Simulation summary

Formula  Symmetry  System  Theory  Result
ZnSn3O4  P4mm  on the lattice of CdSn3O4  LDA  effective mass of electrons 0.52 m0
NbInP2I2  P2/m  4.5 GPa  PBE+D3(BJ)  maximum first-shell bond length around niobium 2.426 Å; relative volume variation -9.433 %
LiAu4  R-3m  -  SevenNet-l3i5 (machine-learned potential)  mean atomic volume 17 Å3/atom
ordered Mg0.5Cd0.5S0.25Se0.25Te0.5  Pmm2  -  rSCAN  calculated direct gap Eg,dir 1.573 eV